We ran HSE06 on Mg$_{2}$O$_{6}$SbSc in R3 and found that its theoretical smallest valence-to-conduction band separation at the same k-point is 5.79 eV. We ran r2SCAN on La$_{3}$Sn in Pm$\bar{3}$m and found that its elongation ratio of the Wulff shape is 1, its flatness of the crystal's equilibrium form is 1, its Wulff area ratio A$_{hkl}$/A$_{total}$ for the dominant form is 50 %, its weighted surface energy γ̄ (Wulff shape) is 0.799 J/m2, its formation energy at a particle size of 5 nm is -0.356 eV atom⁻¹ and its particle sphericity from the Wulff construction is 0.96. When AuCdRb$_{2}$ in R3m is calculated with r²SCAN+rVV10, the crystallographic density D$_{x}$ is 4.34 g/cm3, the energy relative to the most stable decomposition products is 14 meV per atom, the cohesive energy is 1.86 eV atom⁻¹ and the electronic DOS g(E$_{F}$) is 0.54 per eV per atom. When CaTh$_{31}$ in Pm$\bar{3}$m is calculated with PBEsol, the modulus of rigidity (G) is 43 GPa and the modulus of elasticity in tension is 104 GPa. We ran r2SCAN on Nb$_{2}$O$_{6}$Ti in P321 and found that its V/N is 11 Å3/atom. When a (121)-oriented surface of BaLaMgO$_{6}$Ru in I$\bar{4}$ is calculated with r2SCAN, the E$_{surf}$ is 1.3 J/m2. We ran r2SCAN on Ba7SrTa32O88 in P312 and found that its total magnetic moment per atom is 0.0 Bohr magnetons per atom. When α-ThSi2-type LaSi$_{2}$ is calculated with PBEsol, the compression modulus is 86 GPa. When β-O$_{2}$Pb in P4$_{2}$/mnm is calculated with r2SCAN, the crystallographic density D$_{x}$ is 9.39 g/cm3, the energy relative to the most stable decomposition products is -45 meV per atom, the cohesive energy is 3.80 eV atom⁻¹ and the electronic DOS g(E$_{F}$) is 0.04 per eV per atom. In experiments on it, the density is 9.37 g/cm³ (tetragonal) and the cohesive energy is 3.34 eV per atom (heats of formation). When the (111) surface of Fe3AuN in Pm-3m is calculated with r2SCAN, the E$_{surf}$ is 1.8 J/m2. We ran r²SCAN+rVV10 on Sr4Sn2Se9 in Pbam and found that its total magnetic moment per atom is 0.0 Bohr magnetons per atom. When a (112)-oriented surface of ordered Hg$_{0.2}$Cd$_{0.8}$O in I4/m is calculated with r2SCAN, the E$_{surf}$ is 0.9 J/m2. When NbSSe in Pnma is calculated with r²SCAN+rVV10, the crystallographic density D$_{x}$ is 5.34 g/cm3, the energy relative to the most stable decomposition products is 12 meV per atom, the cohesive energy is 5.30 eV atom⁻¹ and the electronic DOS g(E$_{F}$) is 0.40 per eV per atom. When Ca$_{2}$Pd$_{2}$Si in C2/c is calculated with r²SCAN+rVV10, the crystallographic density D$_{x}$ is 5.19 g/cm3, the energy relative to the most stable decomposition products is 27 meV per atom, the cohesive energy is 4.42 eV atom⁻¹ and the electronic DOS g(E$_{F}$) is 0.51 per eV per atom. We ran r2SCAN on Hf4GeSb7 in Pm and found that its crystallographic density D$_{x}$ is 9.82 g/cm3, its energy relative to the most stable decomposition products is 6 meV per atom, its cohesive energy is 4.40 eV atom⁻¹ and its electronic DOS g(E$_{F}$) is 0.29 per eV per atom. When Ca3Al2Si3O12 in Ia-3d is calculated with r2SCAN, the theoretical smallest valence-to-conduction band separation at the same k-point is 5.88 eV. We ran r²SCAN+rVV10 on CdGeI4 in C2/m and found that its V/N is 36 Å3/atom. When S$_{3}$SiTh$_{4}$ in I4/mmm is calculated with r²SCAN+rVV10, the theoretical VBM–CBM gap is 0.0 eV. When a (311)-oriented surface of AlFe$_{2}$Ti in Fm$\bar{3}$m is calculated with r2SCAN, the E$_{surf}$ is 2.1 J/m2. We ran r²SCAN+rVV10 on a (10$\bar{1}$1)-oriented surface of In$_{2}$Te$_{6}$Zn$_{3}$ in R3 and found that its E$_{surf}$ is 0.5 J/m2. We ran G0W0 with the Bethe-Salpeter equation (from r²SCAN) on Cd$_{2}$K$_{2}$O$_{3}$ in P2$_{1}$/c and found that its theoretical optical gap E$_{opt}$ from G_0W_0 plus the Bethe-Salpeter equation is 1.96 eV, its lowest G₀W₀-BSE excitation energy at Q = 0 is 1.96 eV and its theoretical exciton binding energy included in the optical gap is 0.19 eV. We ran r²SCAN+rVV10 on Pr3NSe3 in Pnma and found that its formation energy per atom is -2.1 eV atom⁻¹. We ran HSE06 on AsCdP in I2$_{1}$2$_{1}$2$_{1}$ and found that its V/N is 24 Å3/atom. We ran the study of a defect (r²SCAN, against HSE06's band edges) on the nitrogen interstitial in La$_{2}$O$_{5}$Sr$_{2}$ in Cmce and found that its E$_{f}$(defect) at E$_{F}$ = (E$_{V}$ + E$_{C}$)/2 for the most favorable chemical potentials is 3.71 eV and its midgap interstitial formation energy E$_{form}$ relative to the elemental phase is 2.68 eV.